Computed values

crystal; space group; case; theory; remark; result
NaCaPbNbO6; F-43m; on the lattice of NaSrPbNbO6; TPSS; doubtful; hole effective mass (harmonic mean over directions) 1.512 m₀
CdSn2S3; Cmmm; -; LDA; -; DOS near E_F (about ±0.4 eV) 0.144 states/eV per atom
C3H3IO2; Cmce; at 2 GPa; r²SCAN+D3(BJ); -; hole effective mass (harmonic mean over directions) 2.267 m₀
Pd5Mg; P-62m; -; MACE-MPA-0 (machine-learned potential); -; ΔE_f -0.33 eV per atom